Task: estimate the RPA+rSE@PBEsol//r2SCAN+rVV10 result for adsorption structure of MoOCl₄ on bare, non-hydroxylated α-Al₂O₃(0001) (intact molecule, surface coverage 0.73 nm^-2) (remark: not checked against measurements; partly dissociated, with a bond stretched by over 18%; a bond of the surface opens).
Answer: adsorption energy E_ads (negative = exothermic) -2.91 eV

Q: What does r2SCAN+rVV10 give for an O atom (in OH; bonded to H, and to 3 Ru of the surface) of the adsorbed product of the step H2O → OH* + H* (H2O dissociates at a bond to H) on uncovered (0001) face of ruthenium (adsorbed at a surface density of 0.99 × 10¹⁴ per cm²) (remark: the product may have lower forms)?
A: The bond distance R(O–H) is 0.96 Å, the distance from O to the nearest surface Ru atom is 2.17 Å, the maximum bond length r_max(O–Ru_surf) is 2.18 Å and the vertical offset Δz from the highest non-H atom of the pre-adsorption surface is 1.5 Å.

Task: estimate the transition-state theory on HSE06-D3(BJ)//r2SCAN+rVV10 result for the reaction PH3(g) + Cl* → PH2* + HCl(g) (exchange with a surface group; the two bonds swap partners) at a surface Si atom on Si(110) surface covered with adsorbed chlorine (1.25 nm² supercell) (remark: not checked against measurements; includes the strain of a crowded layer).
Answer: log10 of the reaction rate per free site in s⁻¹ from the gas at 1 Torr and 400 °C -21.5, log10 of the reaction rate per free site in s⁻¹ from the gas at 1 Torr and 600 °C -16.2, log10 of the reaction rate per free site in s⁻¹ from the gas at 1 Torr and 800 °C -12.8 and log10 of the reaction rate per free site in s⁻¹ from the gas at 1 Torr and 1000 °C -10.4

Task: estimate the ωB97X-D3(BJ) result for the reactant complex of the gas-phase ligand exchange Pt(MeCp)(CH3)3 + AlCl3 → Pt(CH3)3Cl + Al(MeCp)Cl2 (multiplicity = 1).
Answer: entropy change from the isolated reactants at 298 K and 1 bar -179.7 J/(mol K) and q_Hirshfeld (first reactant fragment) 0.35 e

Task: estimate the B3LYP-D4/C-PCM with no outer waters result for the H₂P₂O₇ dianion in water (singlet, protonated at phosphoryl O ×2; ligand, in any protonation state: pyrophosphate).
Answer: O–H bond length for the most positively charged H 0.972 Å and zero-point energy correction 131.8 kJ/mol

Task: estimate the r2SCAN result for Nb-doped SnO₂ (P42/mnm, 2.08% of Sn sites substituted, 5.7×10²⁰ cm⁻³) (periodic dopants in charge state q = 0, undoped lattice parameters from r2SCAN, w/o SOC) (remark: not checked against measurements; dopant states pin the Fermi level, so the carrier count is an estimate).
Answer: change in VBM energy due to doping, with the host atom cores as reference -0.019 eV, spectral weight retained by the valence band edge 98 %, Nb character of the VBM 0.0 %, host-core-aligned shift of the conduction band minimum (CBM) with doping 0.046 eV, remaining spectral weight at the bottom of the conduction band 97 % and Nb character at the bottom of the conduction band 0.5 %

Q: What does r2SCAN+rVV10 give for ZrO₂ in the antipolar Pbca structure, dual-substituted on the cation sublattice with 6.25% Ga and 6.25% Ta (0 GPa, Zr₂₈Ga₂Ta₂O₆₄ quasirandom supercell, single configuration)?
A: The effective coordination of Ga atoms is 5.9, the d_mean(Ga), bond length is 2.056 Å, the effective coordination of Zr atoms is 6.8, the d_mean(Zr), bond length is 2.146 Å, the effective coordination of Ta atoms is 6.7 and the d_mean(Ta), bond length is 2.047 Å.

Task: estimate the a mean-field microkinetic model on optB88-vdW//rev-vdW-DF2 (worse than guessing on published processes) result for Mo-on-Mo(321) thermal ALD (Mo(C5H5)2H2 → O₃ → H₂) (doses: 10 Pa for 2 s then 100 Pa for 10 s then 100 Pa for 10 s, with 5 s purges) (remark: this model missed its lab check; every site acts as a step edge in the model; the precursor already loosens a ligand as it lands; the model has no sink for the precursor's carbon, so any that stays limits growth; no sign that the precursor is stable; saturation is unsure, as dense layers rebuild the surface).
Answer: ALD process window, max. temperature (50–400 °C scanned) 400 °C

Q: What does r2SCAN give for an O atom (neighbours Ga at 1.84 Å (which has 3 O), Ga at 1.86 Å (4 O), In at 2.18 Å (6 O); 2.9 Å from the defect) at an O vacancy (charge +1; the missing O was bonded to 1 In, 1 Ga and 2 Zn; nearest metals Ga at 1.9 Å, Zn at 2.3 Å, In at 2.4 Å, Zn at 2.4 Å and In at 3.6 Å) in glassy InGaZnO₄ (remark: not checked against measurements; a learned potential made the glass; it may ionize in a larger cell; this form is never the stable one in HSE06)?
A: The Fermi contact coupling A_iso of ¹⁷O is -46.0 MHz, the ¹⁷O HFC tensor principal value of least magnitude is -35.1 MHz, the principal ¹⁷O HFCC (middle in magnitude) is -35.3 MHz and the largest-magnitude principal value of the ¹⁷O hyperfine tensor is -67.6 MHz.

Task: estimate the rev-vdW-DF2//r2SCAN+rVV10 result for the reaction Hf(NMe2)4 → Hf(NMe2)3* + NMe2* (dissociative adsorption) on bare hexagonal La2O3(0001) (1.20 nm² supercell) (remark: not checked against measurements).
Answer: E_ads before reaction (negative = bound) -2.14 eV, E_rxn (product vs. separated reactants) -1.26 eV and ΔE_rxn from the separated reactants to the product, at the most favourable site found -1.35 eV

Task: estimate the harmonic transition-state theory on rev-vdW-DF2 result for the dissociation of adsorbed Al(N(CH₃)₂)(CH₃O) into adsorbed Al(N(CH₃)₂) and CH₃O on Al-terminated Al₃Ta(110) (remark: this method missed its lab check on barriers).
Answer: log10 of the forward rate constant in s⁻¹ at 200 °C 6.4, log10 of the forward rate constant in s⁻¹ at 300 °C 7.4, log10 of the forward rate constant in s⁻¹ at 400 °C 8.1 and log10 of the reverse reaction rate per site in s⁻¹ at unit coverages and 300 °C 12.1

Q: What does r2SCAN+rVV10 give for adsorbed AlCl₃ on bare Ni(111) (intact molecule, surface coverage 1.20 nm^-2) (remark: at best metastable, as a reacted form is lower in r2SCAN+rVV10)?
A: The minimum Al-Ni distance between adsorbate Al and surface Ni is 2.33 Å, the minimum Cl-Ni distance between adsorbate Cl and surface Ni is 2.36 Å and the largest Δd(Al-Cl) on adsorption is 0.188 Å.

Q: What does PBE0-D3(BJ)//ωB97X-D3(BJ) give for gaseous CF3CH=CHF (name: (E)-1,3,3,3-tetrafluoropropene) (remark: this method's mean absolute error is over its lab check's limit; the ion is at best metastable)?
A: The EA_adiab is -0.29 eV.

Q: What does CCSD(T)//ωB97X-D3(BJ) give for the gas-phase reaction e + NCl → Cl⁺ + N + 2e (remark: not checked against measurements)?
A: The thermodynamic energy threshold E_thr at 0 K is 15.52 eV.

Task: estimate the scalar-relativistic r2SCAN result for an isolated pair of neutral Na and Hg atoms (lowest electronic state found).
Answer: energy gap between the two lowest electronic configurations found at 0.25 Å 0.49 eV, energy gap between the two lowest electronic configurations found at 0.3 Å 0.47 eV, energy gap between the two lowest electronic configurations found at 0.35 Å 0.38 eV, energy gap between the two lowest electronic configurations found at 0.4 Å 0.84 eV, energy gap between the two lowest electronic configurations found at 0.7 Å 0.26 eV and energy gap between the two lowest electronic configurations found at 0.8 Å 0.21 eV

Task: estimate the rev-vdW-DF2 result for SiF₂CH₃(a) → CH₃(a) + SiF₂(a) at the Si-terminated WSi₂(112) surface, tetragonal polymorph (remark: not checked against measurements).
Answer: ΔE_rxn (species adsorbed separately) -0.16 eV

Q: What does rev-vdW-DF2//r2SCAN+rVV10 give for the etch step (*O)3Si(OH) + HBr(g) → (*O)3SiBr + H2O(g) (HBr replacing OH) on a-SiO₂ with 4.1 OH/nm² (1.45 nm² cell, Si site starting with 1.59, 1.61, 1.64 and 1.65 Å bonds to O) (remark: not checked against measurements; one patch of a glass that a learned potential made; one site of one small amorphous model; the surface is metastable, as it has a lower form)?
A: The E_ads before reaction (negative = bound) is -0.44 eV, the ΔE (separated reactants → separated products) is 0.62 eV, the energy of the adsorbed products relative to the separated reactants, before desorption is 0.41 eV and the energy change on desorption of the gaseous product is 0.20 eV.

Task: estimate the scalar-relativistic ωB97M-V result for an isolated pair of neutral Mn and Sn atoms (lowest electronic state found, head-on collision, by centre-of-mass energy) (remark: not checked against measurements).
Answer: classical turning point at 1 eV 2.048 Å, classical turning point at 3 eV 1.901 Å, classical turning point at 10 eV 1.662 Å, classical turning point at 30 eV 1.406 Å, classical turning point at 100 eV 1.114 Å and classical turning point at 300 eV 0.851 Å

Task: estimate the ωB97M(2)//PBE0-D3(BJ) result for the gas-phase reaction PH2(SMe) → PH + MeSH (remark: not checked against measurements; the saddle lies below the separated products; the products need a change of spin).
Answer: ΔH‡ (298 K), one step 226.5 kJ/mol

Task: estimate the RPBE//rev-vdW-DF2 result for the dissociation step Mo(NH)(OH)Cl₂(ad) → Mo(OH)Cl₂(ad) + NH(ad) on β-Mo₂N(001) with mixed Mo/N termination (remark: the program warned about an electronic state).
Answer: E_TS − E_IS, with the adsorbed reactant as initial state 1.48 eV

Task: estimate the r2SCAN result for complex of one oxygen vacancy and 2 chlorine atoms near the a-Al₂O₃/a-InGaZnO₄ interface (0.6 Å from interface 1 on the amorphous Al₂O₃ side) (remark: one site in one model; shallow levels aren't counted).
Answer: equilibrium trap charge state with E_F at E_v of a-InGaZnO₄ 2 e and equilibrium defect charge in the n-type limit, E_F = E_C of amorphous InGaZnO₄ 0.00 e

Q: What does HSE06 give for Na on W's site in free-standing monolayer 2H-WSe2?
A: The highest thermodynamically stable charge state is 1 e and the smallest stable q (signed) is -2 e.

Task: estimate the RPBE//rev-vdW-DF2 result for SiHBr₂* → SiBr₂* + H* on the Si-terminated (10-11) surface of hexagonal MoSi₂ (remark: not checked against measurements; the surface itself rearranges).
Answer: ΔE_rxn (species adsorbed separately) -0.72 eV

Task: estimate the HSE06-D3(BJ)//r2SCAN+rVV10 result for the reaction SiH2CH3* + H* → SiH2* + CH4(g) (elimination from an adsorbed fragment; the group's CH3 leaves with the other site's H) at neighbouring atoms of two dimers in one row (Ge-SiH2CH3 and Ge-H) on otherwise H-covered Si(001)-2×1 (2.36 nm² cell) (remark: not checked against measurements).
Answer: reaction energy to infinitely separated products (best site among those sampled) 0.84 eV